Computed values

Formula  System  Method  Remark  Eb (positive = bound) vs. 2 isolated interstitial H atoms 4.7 Å into a-HfO2, EF at the VBM of a-InGaZn4O7 [eV]  Eb (positive = bound) vs. 2 isolated interstitial H atoms 4.7 Å into a-HfO2, EF at midgap of a-InGaZn4O7 [eV]  H binding energy, positive when bound, referenced to 2 separate H_i 4.7 Å into a-HfO2, EF at the CBM of a-InGaZn4O7 [eV]
O vacancy with 2 added H atoms near the amorphous HfO2/amorphous InGaZn4O7 interface  0.2 Å into the amorphous HfO2 from interface 1  r2SCAN  one site in one model; the defect moves or rebonds away from this site; a lower structure may be missing; the passivant doesn't stay bonded at the defect; not checked against measurements  -1.85  -1.85  -1.85